Simulation summary

PbScAuSe₃ in P2₁/m, No. 11
functional: r2SCAN
mean distance from the Pb site to its 6 nearest neighbours: 3.143 Å